| formula | case | functional | remark | result |
|---|---|---|---|---|
| a 4-atom Al cluster on bare Si(100), with buckled dimers (p(2×2)) | lowest heaped or upright form | r2SCAN+rVV10 | - | minimum intra-cluster Al-Al bond length 2.57 Å; closest contact with a surface Si atom 2.45 Å; sum of the Hirshfeld spin moments of the cluster atoms 0.0 Bohr magnetons; adhesion energy relative to the free cluster frozen in its supported geometry (positive = bound) 7.91 eV |
| orthorhombic antipolar HfO₂ (space group No. 61, Pbca) containing aluminum on 6.25% of its cation sites and charge-balancing oxygen vacancies on 1.56% of its O sites | in-plane lattice fixed to the polar phase's (111) plane at 0% biaxial strain, most stable orientation of this phase, one Hf₃₀Al₂O₆₃ special quasirandom structure | r²SCAN | not checked against measurements | smallest pseudocubic lattice constant 4.997 Å; length of the middle pseudocubic axis 5.035 Å; pseudocubic long-axis length 5.212 Å |
| a-In-Zn-O (cation ratio In:Zn = 1:1) | O atom (bonded to 2 In and 2 Zn; 3.07 Å from the defect) at interstitial H (charge -1; as H on metal; nearest metals Zn at 1.6 Å, In at 2.1 Å, In at 2.3 Å, Zn at 2.6 Å and Zn at 3.1 Å) | LAK on r2SCAN geometries | such values missed their lab check; a learned potential made the glass; usually not the lowest form at this charge; includes a lasting rearrangement of the glass | nuclear quadrupole coupling constant C_Q of ¹⁷O 4.12 MHz |
| zinc blende GaN with Ca on 4.17% of the cation sites and Nb on 2.08% of the cation sites | stress-free, one quasi-random Ga45Ca2NbN48 cell | HSE06 on r2SCAN+rVV10 geometries | this method missed its lab check | calculated band gap (counting any defect levels) 2.49 eV |
| amorphous Si3N4 with 4.3 NH2 and 4.3 NH per nm², carrying the product of Mo(CO)6 → Mo(CO)5* + CO | H2 adsorbed, 1.16 nm² surface unit cell | transition-state theory on ωB97M-V//r2SCAN+rVV10 | not checked against measurements; one patch of a glass that a learned potential made; the slab has a lower form | Arrhenius E_des for intact molecular desorption at 250 °C 0.03 eV; log10 of the rate coefficient for molecular desorption in s⁻¹ at 150 °C 12.5; log10 of the rate coefficient for molecular desorption in s⁻¹ at 250 °C 12.6; log10 of the rate coefficient for molecular desorption in s⁻¹ at 350 °C 12.6; log10 of the rate coefficient for molecular desorption in s⁻¹ at 450 °C 12.6 |
| rock salt-type Ga₀.₇₅Sc₀.₂₅N:Al (50% of cations) | cell and ions relaxed to zero stress, single Al₂₄Sc₁₂Ga₁₂N₄₈ SQS cell | HSE06 on r2SCAN+rVV10 geometries | the same calculation in r2SCAN+rVV10 missed its lab check | total energy relative to the wurtzite structure 301.2 meV per formula unit |
| OH-terminated amorphous SiO₂ (4.1 OH nm⁻²) | etch step (*O)2SiF2 + H(g) → (*O)SiF2• + *OH (H• breaking the Si-O back bond, from the O side; once the site has reacted with 1 HF), site with one Si having initial d(Si–F) = 1.57, 1.58 Å and d(Si–O) = 1.60, 1.61 Å, breaking the 1.61 Å bond, cell area 1.45 nm² | rev-vdW-DF2//r2SCAN+rVV10 | r2SCAN+rVV10 missed its lab check on barriers; a lower path may exist; one patch of a glass that a learned potential made; one site of one small amorphous model; semilocal DFT tends to lower or remove radicals' barriers; the surface is metastable, as it has a lower form | Ea (from the adsorbed state) 1.19 eV; barrier height relative to the separated reactants 1.15 eV; Ea,rev 1.04 eV; largest energy rise from any state to a later one on the reaction profile (overall barrier) 1.19 eV |
| interstitial H in amorphous In-Ga-Zn oxide (In:Ga:Zn = 1:1:2) | - | HSE06 (relaxed in HSE06) | a learned potential made the glass; not checked against measurements; the RPA puts such levels lower in energy | inter-sample SD of the (+1/-1) defect transition level from each charge state's minimum-energy site (non-hydride configurations excluded at q = -1) 0.12 eV |
| gaseous TiCl(OEt) | name: chloro(ethoxo)titanium | binary-encounter-Bethe (BEB) theory on Hartree-Fock orbitals with an ωB97M-V threshold | not checked against measurements; Hartree-Fock's electronic state may differ from DFT's | σ_ion (total, electron impact, 50 eV) 12.6 Å²; σ_ion (total, electron impact, 70 eV) 13.4 Å²; σ_ion (total, electron impact, 100 eV) 13.2 Å²; σ_ion (total, electron impact, 200 eV) 10.7 Å²; σ_ion (total, electron impact, 500 eV) 6.38 Å²; σ_ion (total, electron impact, 1000 eV) 3.90 Å² |
| SiH₃F(ads) → SiH₃(ads) + F(ads) on the Ir(211) surface | - | r2SCAN+rVV10//rev-vdW-DF2 | the same calculation in rev-vdW-DF2 missed its lab check; the path may rise further; it probably has a faster way to split; only an estimate, as no saddle converged; a reactant or product has no intact minimum; further bonds break past the saddle | reaction barrier measured from the adsorbed reactant 0.11 eV; transition-state energy referenced to the vapour-phase reactant -0.35 eV |
| an N vacancy near the interface of Si3N4 on Si(001) | 2.1 Å into the amorphous Si3N4 from interface 1, total charge +2, reaction: H in the N vacancy → the vacancy + H on a nearby anion | r²SCAN | one path at one site in one model; the products have a lower arrangement; only H's modes are counted; not checked against measurements | ΔZPE of the forward barrier for H -0.093 eV; ZPE correction to the forward barrier (D) -0.066 eV; ΔZPE of the reverse barrier with hydrogen -0.187 eV; zero-point shift of the backward barrier, ²H -0.132 eV; zero-point energy contribution to ΔE of reaction, with hydrogen 0.094 eV; zero-point energy correction to the reaction energy, with deuterium 0.066 eV |
| Pca2₁ HfO₂ with Ce on 12.5% of the cation sites, clustered on neighbouring sites | Hf₂₈Ce₄O₆₄ cell at zero stress, coherent polarization reversal along the Pbcm pathway, O ions moving across the cation planes | r2SCAN+rVV10 | - | mean anion–cation relative displacement 0.743 Å; path-averaged dynamical charge of the anion -2.05 e |
| gaseous Zr2(C8H13O3)2(OiPr)6 in the saturated vapor over solid Zr2(C8H13O3)2(OiPr)6 (C8H13O3 has SMILES CC([O-])=CC(=O)OC(C)(C)C) | molecular crystal, space group P-1, 2 formula units per primitive cell | PBE0-D4//rev-vdW-DF2 | the same calculation in rev-vdW-DF2 missed its lab check on differences between like compounds; melting and decomposition are ignored; this method overstates metal-organics' vapor pressures, on average over tenfold; a very soft mode may overstate the entropy and pressure | vapour-phase mole fraction at the temperature where the vapour pressure reaches 1 Torr 0.60 |
| monoclinic HfO₂(1̄11) hydroxylated to 2.3 bridged and 2.3 terminal OH groups/nm² | surface Hf atom (bonded to 6 O, and to Cl of the adsorbate; 1.8 Å below the adsorbate-free surface's top heavy atom; one of 3 alike) beside reacted ZrCl4 (split into Cl3Zr (on Hf and O) and Cl (on Hf)), adsorption density 0.76 nm⁻² | r2SCAN+rVV10 | other products may be lower | minimum bond distance r_min(Hf–O) 2.01 Å; longest Hf–O bond length 2.29 Å; d(Hf–Cl_ads) 2.79 Å |
| appearance of F⁺ from gaseous BFCl₂ under electron impact (co-products: BCl₂ + 2 e⁻) | - | ωB97M-V//ωB97X-D3(BJ) | not checked against measurements | thermodynamic threshold energy at 0 K 24.60 eV |
| one Ga atom on free-standing monolayer 1H-WS2 with one W vacancy | - | HSE06+rVV10 on r2SCAN+rVV10 geometries | the same calculation in r2SCAN+rVV10 missed its lab check | depth of the deepest binding site below the free-atom energy (positive if bound) 5.81 eV; energy of the lowest-energy site referenced to the adatom on the pristine sheet -4.80 eV |
| amorphous In-Ga-Zn-O (In:Ga:Zn = 4:1:1) | O atom (bonded to 2 In, 1 Ga and 1 Zn; 2.87 Å from the defect) at an O vacancy (charge 0; the missing O was bonded to 1 In and 2 Ga; nearest metals Ga at 1.4 Å, In at 1.9 Å, Ga at 2.0 Å, In at 3.5 Å and In at 3.6 Å) | r²SCAN | such values missed their lab check; a learned potential made the glass; the sign means little, as η is near 1 | nuclear quadrupole coupling constant C_Q of ¹⁷O -3.01 MHz; quadrupolar asymmetry 0.98 |
| loss of one ligand from Al(CH₃CH(CH₂)CH₃)3* to form Al(CH₃CH(CH₂)CH₃)2* and CH₃CH(CH₂)CH₃* on aluminum/iridium-terminated IrAl(110) | - | optB88-vdW//rev-vdW-DF2 | this method puts whole depositions too far uphill | reaction energy for separately adsorbed reactants and products -0.95 eV |
| Sc_Al at the 180° domain wall parallel to (213̄0) in hexagonal wurtzite AlN | inversion domain boundary (IDB*) stepping via migration of its kinks, kink spacing 2½ cells, +2% biaxial strain normal to the polar axis, q = 0, 82 Å² of wall per defect | HSE06 on r2SCAN+rVV10 geometries | not checked against measurements | activation energy of the single wall step that crosses the defect, taken in the easier direction 0.657 eV; barrier to the wall stepping through the defect in the less favorable direction 0.665 eV; overall migration barrier of the domain wall past the defect in the easier direction 0.951 eV; overall activation energy for the domain wall to cross the defect, harder direction 1.007 eV; pristine-wall migration barrier for the same area of wall 0.824 eV |
| reaction Ru(acac)2(CO)* → Ru(acac)2* + CO* on Ru(10-15) | acac: acetylacetonate | r2SCAN+rVV10//rev-vdW-DF2 | the same calculation in rev-vdW-DF2 missed its lab check | reaction barrier measured from the adsorbed reactant 0.01 eV |
| the reaction CH3Br* → CH3* + Br* on Al/Sc-terminated Al3Sc(111) | - | RPBE//rev-vdW-DF2 | - | reaction barrier measured from the adsorbed reactant 0.45 eV; transition-state energy referenced to the vapour-phase reactant 0.31 eV |
| interstitial N atom beneath the Rh(111) surface | 5.3 N/nm² adlayer (3 per cell), weakest-bound atom placed in its most stable position 2.15 to 4.3 Å beneath the surface, all others adsorbed | RPBE on rescaled rev-vdW-DF2 geometries | the same calculation in rev-vdW-DF2 missed its lab check on pure metals | energy difference ΔE with respect to N at the surface adsorption site 1.91 eV |
| unpassivated clean GaN(101̄0) surface | reaction Mg (adatom) + Ga (top layer) → Mg (top layer) + Ga (adatom) (an adatom's exchange into the top layer), surface cell area 1.32 nm² | ωB97M-V//r2SCAN+rVV10 | not checked against measurements | reaction energy (ΔE_rxn) -1.12 eV |
| W_5 cluster on hydroxylated α-Al₂O₃(0001) with 15.3 bridging OH groups per nm² | putative global minimum, unreacted with the surface | rev-vdW-DF2 | the same calculation in r2SCAN+rVV10 missed its lab check; rests on an intact structure that is metastable against reacting with the surface | energy released per atom when isolated adatoms aggregate into the cluster (positive if exothermic) 3.99 eV; E_f/atom, referenced to the bulk metal 3.48 eV; cluster binding energy per atom with respect to atoms in vacuum (> 0 if bound) 5.25 eV; E_frag (3 + 2 atoms, fragments adsorbed) 6.58 eV |